Simulation summary

At the HSE06 level, Nb₅VIn₂ (I4/mmm) shows a density of states N(E) averaged over approximately E_F ± 0.2 eV of 0.411 states/eV per atom. At the PBEsol+D3(BJ) level, ordered LiZn₀.₅Cd₀.₅InSe₃ (P1) shows a mean atomic volume of 25 A^3/atom. At the HSE06 level, TiSe (P-6m2) (remark: without LO-TO splitting) shows a highest phonon wavenumber at q = 0 (without LO–TO splitting) of 301 1/cm. According to BEEF-vdW, ordered SnS₁.₂₅Se₀.₇₅ (P3m1) (remark: doubtful: it relaxed to a cell whose proportions differ from the given one's by over 8%) has a mean atomic volume of 27 A^3/atom.